Simulation summary

| crystal | symmetry | case | functional | remark | result | experimental value |
|---|---|---|---|---|---|---|
| La₂LuAlO₆ | C2/m | +1.6% [001] uniaxial strain, lateral dimensions fixed | PBE+D3 | - | mean electron mass 0.88 m_e | - |
| CoI2 | R-3m | at 3 GPa | rev-vdW-DF2 | - | lattice constant a 3.776 Å; lattice constant c 17.92 Å; density 7.039 g/cm³; mean distance to the nearest neighbour 2.617 Å; mean distance from the Co site to its 6 nearest neighbours 2.617 Å | CoI2 (hexagonal, P-3m1) at ambient pressure: density = 5.6 g/cm³ (298 K) |
| Sn3SiGe4 | Cm | +0.5% biaxial strain in the (001) plane | GFN1-xTB (tight binding) | - | energy relative to the unstrained cell 0.359 meV/atom; mean in-plane stress, positive in tension 0.411 GPa | - |
| Bi2FeNiO6 | R3 | +0.75% uniaxial strain along [0001] | PBEsol | - | volume 11 Å³/atom | - |
| Li2BiNbO6 | R-3 | -1% biaxial strain in the (0001) plane | PET-MAD-S 1.6 (machine-learned potential) | - | volume 11 Å³/atom | - |
| Ba₆SiN₂Te | P6̄m2 | - | HSE06 | - | calculated smallest direct gap 0.792 eV | - |
| WNiAl₃ | I4mm | under 7.5 GPa pressure | PBE | - | change in volume -4.542 % | - |
| Rb₂ClBr | P4/mmm | +3% equibiaxial strain in (001) | HSE06@PBE | - | calculated band gap 5.1 eV | - |
| BaCdFeH₆ | F4̄3m | - | PBEsol | - | density 5.420 g/cm³; mean distance to the nearest neighbour 1.808 Å; lattice constant a 7.255 Å; mean distance from the Cd site to its 12 nearest neighbours 2.575 Å | - |
| GeSi₂ | Imm2 | under 0.5 GPa pressure | GFN1-xTB (tight binding) | - | calculated band gap 0.3 eV | - |
| Bi2O2Se | I4/mmm | at 4.5 GPa | PBEsol | - | calculated smallest direct gap 1.476 eV | - |
| MgZnAsCl | P3m1 | under 1.5 GPa pressure | HSE06 | - | calculated smallest direct gap 0.561 eV | - |
| Ge5SiN8 | R-3m | - | PET-OMat-S+D3(BJ) (machine-learned potential) | - | volume 10 Å³/atom | - |
| TaNbN₂ | P6̄m2 | -1.5% equibiaxial strain in (0001) | r²SCAN | - | density of states within about 0.2 eV of the Fermi level 0.157 states/eV per atom; mean Fermi velocity 4.357 10⁵ m/s | - |
| RbPb2PBr2 | P-6m2 | +2% biaxial strain in the (0001) plane | HSE06@PBE | - | calculated smallest direct gap 0.446 eV | - |
| TlInS₃ | R3m | -1% equibiaxial strain in (0001) | r2SCAN+rVV10 | - | calculated band gap 0.2 eV | - |
| tungsten trioxide | Cmcm | -1% strain applied along the [100] axis | r²SCAN | - | lowest optical phonon at the zone centre (negative if imaginary) 49.74 cm⁻¹ | - |
| Hf₁₀FeSb₅ | I422 | - | PBE | - | lattice constant a 11.01 Å; lattice constant c 5.550 Å | - |
| TiNbGe₂ | Amm2 | -0.75% equibiaxial strain in (100) | PBEsol | - | calculated band gap 0.0 eV | - |
| A15 trichromium silicide | - | under 4 GPa pressure | PBE | - | density of states within about 0.2 eV of the Fermi level 0.696 states/eV per atom | - |
| In | P63/mmc | - | PBE+D3 | doubtful: it includes the strain energy of another functional's geometry | energy relative to the I-43m structure -10.02 meV/atom | - |
| Cu₄SbAs | P4mm | +2.25% equibiaxial strain in (001) | LAK | - | volume 16 Å³/atom | - |
| Al₄Te₂SeS | P3m1 | at the lattice parameters of Ga₄Te₂SeS | PBE+D3(BJ) | - | elastic constant C33 42.30 GPa; elastic constant C44 13.51 GPa; Poisson's ratio (Hill average) 0.255 | - |
| Na2CsScF6 | I4/m | - | MS2 | doubtful: it includes the strain energy of another functional's geometry | energy of formation -3.0 eV/atom | - |